DFT results

crystal, space group, method, result
LiI(100) (Fm-3m) on a Zn2SnO4(001) (Imma) [spinel (100)] substrate, -, r2SCAN+rVV10 with HSE06 band edges, valence band offset (film relative to the substrate) 1.83 eV; conduction band offset (film relative to the substrate) 3.98 eV
P-3m1 Mg3Sb2(0001) on P-3m1 La2O3(0001), -, r2SCAN+rVV10 with HSE06 band edges, valence band offset (film relative to the substrate) 3.63 eV; conduction band offset (film relative to the substrate) -1.13 eV
cubic ZrTi3Re4, No. 229, DFT-PBEsol, modulus of rigidity (G) 87 GPa; tensile modulus 231 GPa
Ag(100) (Fm-3m) grown on Sr3Sn2O7(100) (Cmcm), -, r2SCAN+rVV10, shortest film–substrate distance 2.45 Å; interface dipole 2.02 eV